Calculations on the reaction Rh(C2H4)2(Cp)* → Rh(cyclo[CCHCHCHCH])(C2H4)2* + H* on Rh(111) precovered with 10.2 O per nm² (1.57 nm² cell) with rev-vdW-DF2 (remark: this method missed its lab check on clean surfaces' barriers; includes a transfer of charge that depends on the cell, and is probably overstated) yield an E<sub>a</sub> from the adsorbed reactant of 0.57 eV.
With HSE06 (relaxed in HSE06), we obtain for O vacancy in amorphous In–Zn–O with a cation ratio In:Zn of 1:3 (number of atoms: 153, sample index: 2) (remark: a learned potential made the glass; not checked against measurements; the RPA puts such levels lower in energy) a thermodynamic (+2/0) level measured downwards from the conduction band minimum, with the site optimized separately for each charge state of -0.53 eV.
With PBEsol on r²SCAN+rVV10 geometries, we obtain for a free-standing (111) film of 5 cation layers cut from polar orthorhombic (Pca21) ZrO2 (polar axis c, with 1 × (O²⁻ added on the positive face and O²⁻ taken off on the negative face) per 46 Å² cell) (remark: not checked against measurements) a bulk energy of the parent phase with respect to monoclinic P21/c bulk of 52.3 meV per cation and a vacuum level of the positively polarized surface relative to the negatively polarized surface of 0.17 eV.
Calculations on phosphorus at the tungsten position (P<sub>W</sub>) in 2H-tungsten disulfide (space group P6<sub>3</sub>/mmc) (atoms exchanged with reservoirs of the pure elements) with HSE06 (remark: a hybrid suits this metal reservoir poorly; not checked against measurements) yield an energy of defect formation with the Fermi level at the gap centre of 5.10 eV, a most stable charge state with the Fermi level at midgap of -1 e, an E<sub>f</sub>(q = 0, E<sub>F</sub> = E<sub>VBM</sub>) of 5.58 eV and an E<sub>f</sub>(q = -1, E<sub>F</sub> = E<sub>VBM</sub>) of 5.89 eV.
With LAK on r²SCAN geometries, we obtain for a Zn atom (bonded to 4 O at 1.89 to 2.04 Å) in amorphous In-Ga-Zn oxide (In:Ga:Zn = 1:1:2) (defect-free, quenched sample 6) (remark: such values missed their lab check; a learned potential made the glass) a ⁶⁷Zn NMR quadrupolar coupling parameter C_Q of 22.3 MHz.
Calculations on a Co monomer on a pseudomorphic Ni monolayer supported on Co(0001) with RPBE (remark: the added element's arrangement is assumed) yield a shortest distance to an Ni atom at the transition state of the lowest-barrier hop of 2.27 Å, a transition-state height above the clean surface's topmost atom, for the lowest-barrier hop of 1.80 Å, a Bader partial charge at the lowest-barrier hop's transition state of 0.17 e and an adatom local spin magnetic moment, magnitude, by Hirshfeld analysis at the saddle of the minimum-barrier hop of 2.22 μB.
With r2SCAN, we obtain for a Ga atom (bonded to 6 O; to 5 O without the defect; 3.87 Å from the defect) at an O vacancy holding one H (charge -1; as H on metal; the missing O was bonded to 1 In and 2 Ga; nearest metals Ga at 1.7 Å, In at 1.8 Å, Ga at 2.3 Å, Ga at 3.2 Å and Ga at 3.3 Å) in amorphous In-Ga-Zn-O (In:Ga:Zn = 1:4:1) (remark: such values missed their lab check; a learned potential made the glass; metals trap two of the electrons, and in HSE06 such forms are almost never as stable as charge +1; the sign means little, as η is near 1) a C_Q(⁷¹Ga) of -12.9 MHz and an EFG tensor asymmetry of 0.93.
With r²SCAN+rVV10, we obtain for a free-standing (100) film of 6 cation layers cut from tetragonal (P42/nmc) Hf0.5Zr0.5O2 (indexed on a 3.6 × 3.6 × 5.2 Å cell, Hf and Zr in alternate planes, bare) (remark: not checked against measurements) a bulk energy of the parent phase with respect to monoclinic P21/c bulk of 94.5 meV per cation.
With harmonic transition-state theory on r²SCAN+rVV10//rev-vdW-DF2, we obtain for the dissociation of adsorbed SiH<sub>4</sub> into adsorbed SiH<sub>3</sub> and H on Mo(111) (remark: the same calculation in rev-vdW-DF2 missed its lab check on barriers; it probably has a faster way to split; no saddle was found on the path) a log10(k<sub>rev</sub>/s⁻¹) at 300 °C, per site at unit coverages of -4.1 and a log10 γ at 300 °C, γ = reaction probability per gas-surface collision of 0.0.
Calculations on Be-doped rock-salt MgO (4 Be replacing Mg in 16 formula units) (one quasi-random cell, (001) film clamped to the lattice of NbN, space group P1, pseudocubic axes a ≤ b, single domain at 0 K and fixed strain) with LDA (remark: not checked against measurements; the rock-salt cell is far from its ideal form; r2SCAN+rVV10 misses the rise in permittivity seen in real (Be,Mg)O films) yield an out-of-plane dielectric constant between fields of ±1 MV/cm of 9.42, a through-thickness polarization induced by a 1 MV/cm field (polarity with the weaker response) of 0.74 μC/cm² and an energy stored per unit volume at a through-thickness field of 1 MV/cm of the stiffer polarity of 0.37 J/cm³.
Calculations on H interstitial in an amorphous Ga-Zn mixed oxide (Ga:Zn = 1:2 by moles of metal) (charge state -1, H forms a hydroxyl on an O with one Ga (1.94 Å) and two Zn neighbours (2.04, 2.18 Å), nearest other O 1.72 Å from H) with r2SCAN (remark: a learned potential made the glass; this method's wavenumbers just missed their lab check) yield a harmonic wavenumber of the O–H stretching mode of 2960 cm-1, a d(O–H) of 1.005 Å and a Bader charge of the hydrogen atom of 0.63 e.
With B2GP-PLYP-D3(BJ)//ωB97X-D3(BJ), we obtain for gaseous MoMe(CO)3⁺ (singlet, cation of: tricarbonyl(methyl)molybdenum) an electronic energy difference (triplet minus singlet) of 0.46 eV.
Calculations on polar orthorhombic (space group No. 29) ZrO<sub>2</sub> co-substituted with Al (6.25% of cation sites) and Ce (3.12% of cation sites) plus compensating O-site vacancies (1.56% of O sites) (zero stress, single Zr<sub>29</sub>Al<sub>2</sub>CeO<sub>63</sub> SQS, homogeneous polarization switching via Pbcm, O ions crossing the cation planes) with r²SCAN+rVV10 (remark: this method missed its lab check; real films switch at far lower fields) yield an intrinsic coercive field for forward switching, from the steepest slope of the energy path of 13.8 MV/cm and a theoretical intrinsic coercivity from the steepest slope of the polarization-reversal path, backward of 13.0 MV/cm.
Calculations on SiC (polytype 3C, space group F-43m, dopant Ga, C-site dopant occupancy 6.25%, concentration 3.0×10²¹ cm⁻³) (neutral dopants in a periodic supercell, undoped r2SCAN lattice parameters, without SOC) with LAK on r²SCAN geometries (remark: not checked against measurements; its carriers are neither clearly free nor bound; the valence band edge is ill-defined) yield a calculated mean energy of the lowest majority-spin impurity band in the gap (above the valence band edge) of 0.67 eV, a calculated bottom of the lowest majority-spin impurity band in the gap (above the valence band edge) of 0.47 eV, a calculated top of the lowest majority-spin impurity band in the gap (above the valence band edge) of 1.36 eV, an occupied fraction of the lowest majority-spin defect band in the energy gap of 99 %, a share on Ga of the lowest majority-spin impurity band in the gap of 33 % and a share on Ga's neighbors of the lowest majority-spin impurity band in the gap of 28 %.
With RPBE//rev-vdW-DF2, we obtain for MoOCl<sub>4</sub>(a) + H(a) → MoOCl<sub>3</sub>(a) + HCl(a) on Mo<sub>5</sub>Si<sub>3</sub>(110) (Si-terminated) (remark: this method puts whole depositions too far uphill; a bond is so stretched that an adsorbate may be little more than its pieces) a ΔE<sub>r</sub> (each adsorbed species calculated separately) of 0.37 eV.
Calculations on silicon nitride (Si<sub>3</sub>N<sub>4</sub>) (space group P6<sub>3</sub>/m) (β-Si<sub>3</sub>N<sub>4</sub> type, pure shear stress on the (11-20) plane in the [0001] direction) with RPBE (remark: the same calculation in r2SCAN missed its lab check) yield a theoretical strength in shear τ<sub>th</sub> (first local maximum of the Cauchy stress) of 21.1 GPa.